junction between AlAsSb (Sb content 25%) and AlAs grown on AlAs0.75Sb0.25(001)
functional: HSE06 + SOC
conduction band step from AlAs0.75Sb0.25 to AlAs: -0.113 eV
valence band step from AlAs to AlAs0.75Sb0.25: 0.286 eV
calculated band gap E_g of AlAs0.75Sb0.25: 1.62 eV
calculated band gap E_g of AlAs: 1.79 eV

junction between InAsSb (Sb content 6.25%) and In0.1875Al0.8125As0.6875Sb0.3125 grown on GaSb(001)
functional: HSE06 + SOC
conduction band step from InAs0.9375Sb0.0625 to In0.1875Al0.8125As0.6875Sb0.3125: 1.09 eV
valence band step from In0.1875Al0.8125As0.6875Sb0.3125 to InAs0.9375Sb0.0625: 0.0137 eV
calculated band gap E_g of InAs0.9375Sb0.0625: 0.208 eV
calculated band gap E_g of In0.1875Al0.8125As0.6875Sb0.3125: 1.32 eV

junction between In0.75Al0.125Ga0.125As and In0.25Al0.75As0.75Sb0.25 grown on In0.625Al0.375As(001)
functional: HSE06 + SOC
conduction band step from In0.75Al0.125Ga0.125As to In0.25Al0.75As0.75Sb0.25: 0.866 eV
valence band step from In0.25Al0.75As0.75Sb0.25 to In0.75Al0.125Ga0.125As: 0.0277 eV
calculated band gap E_g of In0.75Al0.125Ga0.125As: 0.637 eV
calculated band gap E_g of In0.25Al0.75As0.75Sb0.25: 1.53 eV

junction between Ge and In0.25Al0.3125Ga0.4375As grown on GaAs(110)
functional: HSE06 + SOC
remark: this method failed a lab check: barrier for electrons
conduction band step from Ge to In0.25Al0.3125Ga0.4375As: 0.116 eV

junction between In0.5625Ga0.4375As0.0625Sb0.9375 and In0.3125Al0.375Ga0.3125Sb grown on In0.125Al0.875Sb(001)
functional: HSE06 + SOC
conduction band step from In0.5625Ga0.4375As0.0625Sb0.9375 to In0.3125Al0.375Ga0.3125Sb: 0.487 eV
valence band step from In0.3125Al0.375Ga0.3125Sb to In0.5625Ga0.4375As0.0625Sb0.9375: 0.195 eV
calculated band gap E_g of In0.5625Ga0.4375As0.0625Sb0.9375: 0.190 eV
calculated band gap E_g of In0.3125Al0.375Ga0.3125Sb: 0.872 eV

junction between InGaAs (In content 81.25%) and InAsP (P content 50%) grown on In0.75Al0.25As(001)
functional: HSE06 + SOC
conduction band step from In0.8125Ga0.1875As to InAs0.5P0.5: 0.198 eV
valence band step from InAs0.5P0.5 to In0.8125Ga0.1875As: 0.211 eV
calculated band gap E_g of In0.8125Ga0.1875As: 0.406 eV
calculated band gap E_g of InAs0.5P0.5: 0.815 eV

junction between La0.5Bi0.5GaO3 and NaSbO3 grown on La0.5Y0.5GaO3(001)
functional: a dielectric-dependent hybrid + SOC
remark: this method failed a lab check: barrier for electrons
conduction band step from La0.5Bi0.5GaO3 to NaSbO3: -1.71 eV

In0.375Ga0.625As0.875Sb0.125/Al0.625Ga0.375As0.4375Sb0.5625 on InP(001)
functional: HSE06 + SOC
conduction band step from In0.375Ga0.625As0.875Sb0.125 to Al0.625Ga0.375As0.4375Sb0.5625: 1.01 eV
valence band step from Al0.625Ga0.375As0.4375Sb0.5625 to In0.375Ga0.625As0.875Sb0.125: -0.0260 eV
calculated band gap E_g of In0.375Ga0.625As0.875Sb0.125: 0.502 eV
calculated band gap E_g of Al0.625Ga0.375As0.4375Sb0.5625: 1.49 eV

junction between BaSn0.75Ge0.25O3 and SrZrO3 grown on SrZrO3(001)
functional: a dielectric-dependent hybrid + SOC
remark: this method failed a lab check: barrier for electrons
conduction band step from BaSn0.75Ge0.25O3 to SrZrO3: 3.33 eV

junction between MgZnO (Mg content 12.5%) and MgZnO (Mg content 25%) grown on Mg0.1875Zn0.8125O(0001)
functional: HSE06 + SOC
conduction band step from Mg0.125Zn0.875O to Mg0.25Zn0.75O: 0.184 eV
calculated band gap E_g of Mg0.125Zn0.875O: 2.74 eV
calculated band gap E_g of Mg0.25Zn0.75O: 3.04 eV

junction between InGaAs (In content 62.5%) and Al0.125Ga0.875As0.5625Sb0.4375 grown on InP(001)
functional: HSE06 + SOC
conduction band step from In0.625Ga0.375As to Al0.125Ga0.875As0.5625Sb0.4375: 0.575 eV
valence band step from Al0.125Ga0.875As0.5625Sb0.4375 to In0.625Ga0.375As: -0.268 eV
calculated band gap E_g of In0.625Ga0.375As: 0.536 eV
calculated band gap E_g of Al0.125Ga0.875As0.5625Sb0.4375: 0.843 eV

junction between InAlAs (In content 56.25%) and InGaSb (In content 31.25%) grown on AlAs0.25Sb0.75(001)
functional: HSE06 + SOC
conduction band step from In0.5625Al0.4375As to In0.3125Ga0.6875Sb: 0.304 eV
valence band step from In0.3125Ga0.6875Sb to In0.5625Al0.4375As: -0.952 eV
calculated band gap E_g of In0.5625Al0.4375As: 1.03 eV
calculated band gap E_g of In0.3125Ga0.6875Sb: 0.383 eV